SnAg$_{2}$MgSe$_{4}$ [#121] was studied in hybrid DFT (HSE06), where its calculated E$_{gap}$ equals 1.03 eV.

VKN$_{2}$ [#227] was studied in DFT (LDA), where its mean atomic volume equals 16.6 A^3/atom.

TiGe [#198] was studied in MS1, where its mean atomic volume equals 16.2 A^3/atom.

Be$_{2}$STe [#122] was studied in hybrid DFT (HSE06) (remark: doubtful), where its effective mass of electrons equals 0.33 m₀.

Fe7Co [I4/mmm] was studied in DFT (PBEsol), where its enthalpy of formation equals 0.00 eV/atom.

Zn$_{4}$Sr$_{2}$GeSi$_{3}$ [#115] ((001) biaxial strain, ε = -1%) was studied in DFT (r2SCAN), where its strain component in the direction normal to (001) equals 0.476 %.

Within DFT (PBEsol), Mg$_{3}$P$_{2}$ [#12] ((001) biaxial strain, ε = -0.8%) is found to have a strain energy of 1.023 meV/atom and an average in-plane normal stress (+ tensile, − compressive) of -1.040 GPa.

PbFe4As10O22 [P-1] (+1% biaxial strain in the (001) plane) was studied in DFT (LDA) (remark: not the ground state), where its magnetic moment per atom equals 0.45 Bohr magnetons per atom.

Within DFT (PBEsol), KScC2O6 [R-3] (on the lattice of KTlC2O6) is found to have an onset of the high-absorption region (α ≥ 10/μm) of 4.610 eV, a 589 nm reflectivity of 7.816 %, a refractive index at 589 nm of 1.776, an imaginary part of the refractive index at 589 nm of 0.000, a refractive index at 193 nm of 1.721 and an imaginary part of the refractive index at 193 nm of 0.704.

SiC [#156] (uniaxially strained by -2% along [1$\bar{1}$00]) was studied in DFT (PBEsol), where its effective mass of electrons equals 0.35 m₀. Measurements on unstrained SiC (6H, P63mc) find an electron mass of 0.61 m_e.

Within HSEsol, Hg$_{3}$MnSe$_{4}$ [#215] is found to have a maximum local spin moment of 4.430 μ_B.

SnCaS$_{3}$ [#63] was studied in DFT (r2SCAN), where its incompressibility equals 66 GPa.

SnHgCs$_{2}$S$_{4}$ [#5] was studied in rSCAN, where its hole effective mass (harmonic mean over directions) equals 2.434 m₀.

Within DFT (r2SCAN), RuCo$_{2}$IrSi$_{4}$ [#47] (under 10 GPa) is found to have a mean atomic volume of 11.3 A^3/atom.

SnTiBa$_{2}$O$_{6}$ [#225] ((001) biaxial strain, ε = -1.5%) was studied in SevenNet-l3i5 (machine-learned potential), where its strain energy equals 5.778 meV/atom and its average in-plane normal stress (+ tensile, − compressive) equals -4.572 GPa.

Within TASK, tetragonal In₂GaAlSe₄ [No. 82] is found to have a hole effective mass (harmonic mean over directions) of 0.554 m₀.

Within mBJ, Ac$_{2}$SH$_{4}$ [#166] is found to have a calculated minimum direct band gap of 3.897 eV.

Within DFT (PBEsol), Co5Ni3Pd2 [Amm2] is found to have a ρ$_{calc}$ of 9.983 g cm⁻³, a mean distance to the closest neighbouring atom of 2.467 Å, a unit-cell parameter a of 4.070 Å, a unit-cell edge length b of 2.544 Å, a cell length c of 21.97 Å and a mean Pd-site bond distance (CN = 12) of 2.548 Å.

Within DFT (r2SCAN), Zr$_{7}$Ti [#71] (using the ScZr$_{7}$ cell parameters) is found to have a mean density of states in a window of roughly ±0.2 eV centred on E$_{F}$ of 1.082 states/eV per atom.

Sr$_{3}$BaO$_{8}$ [#25] (strained +1.12% in shear between [001] and [100]) was studied in PET-MAD-S 1.6 (machine-learned potential) (remark: doubtful: it relaxed to a cell whose proportions differ from the given one's by over 8%), where its strain energy equals 0.295 meV/atom and its shearing stress equals 0.459 GPa.

Within hybrid DFT (HSE06), CrAgRb$_{2}$I$_{6}$ [#164] (AFM, alternating (10$\bar{1}$1) planes) is found to have a magnetic moment per atom of 0.00 Bohr magnetons per atom.

Sn$_{3}$Pt$_{2}$ [#11] was studied in DFT (r2SCAN), where its unit-cell parameter a equals 6.590 Å, its unit-cell edge length b equals 3.954 Å, its cell length c equals 8.791 Å, its ρ$_{calc}$ equals 10.85 g cm⁻³, its mean distance to the closest neighbouring atom equals 2.676 Å and its lattice angle β of the conventional cell equals 94.12 deg.

Within DFT (r2SCAN), AlLaSe$_{3}$ [#221] is found to have a mean atomic volume of 23.8 A^3/atom.

Ga$_{3}$InCo$_{2}$Y$_{4}$ [#8] (uniaxially strained by +1.5% along [010]) was studied in DFT (r2SCAN), where its mean atomic volume equals 21.1 A^3/atom.

ReNb$_{2}$S$_{3}$Se$_{3}$ [#8] was studied in rev-vdW-DF2, where its mean density of states in a window of roughly ±0.2 eV centred on E$_{F}$ equals 0.392 states/eV per atom.

Hf2TaMoS8 [P3m1] was studied in DFT (LDA), where its enthalpy of formation equals -1.49 eV/atom.

Within DFT (LDA), HfSbTe$_{4}$ [#5] is found to have a mean density of states in a window of roughly ±0.4 eV centred on E$_{F}$ of 0.521 states/eV per atom.

Rh3PtAl4 [Pmmm] was studied in DFT (r2SCAN), where its mean atomic volume equals 13.5 A^3/atom.

Within rVV10, ZrHf$_{4}$STe$_{9}$ [#8] is found to have an enthalpy of formation of -0.86 eV/atom.

Within DFT (r2SCAN), YLa$_{5}$Sb$_{6}$ [#12] is found to have a mean atomic volume of 34.4 A^3/atom.

Within MACE-MPA-0 (machine-learned potential), Tl2IrBr5 [P4/mmm] is found to have a mean atomic volume of 35.3 A^3/atom.

NaBi2NbSe6 [C2/m] was studied in DFT (PBEsol), where its ρ$_{calc}$ equals 6.025 g cm⁻³, its mean distance to the closest neighbouring atom equals 2.639 Å, its unit-cell parameter a equals 15.42 Å, its unit-cell edge length b equals 7.022 Å, its cell length c equals 10.70 Å and its lattice angle β of the conventional cell equals 106.5 deg.